## Bi3Te4 in No. 166
r2SCAN+rVV10 results
avg. Bader charge (Bi): 0.66 e
avg. Bader charge (Te): -0.49 e

## La2MnNiSi4 in No. 38
DFT-r2SCAN results
avg. Bader charge (La): 1.44 e
avg. Bader charge (Mn): 0.37 e
avg. Bader charge (Ni): -0.44 e
avg. Bader charge (Si): -0.70 e

## Y3Mg3CuAuGa in No. 174
DFT-r2SCAN results
avg. Bader charge (Y): 1.57 e
avg. Bader charge (Mg): 1.30 e
avg. Bader charge (Cu): -3.13 e
avg. Bader charge (Au): -2.94 e
avg. Bader charge (Ga): -2.55 e

## CrB2O6 in Ibam
DFT-r2SCAN results
avg. Bader charge (Cr): 2.25 e
avg. Bader charge (B): 2.45 e
avg. Bader charge (O): -1.19 e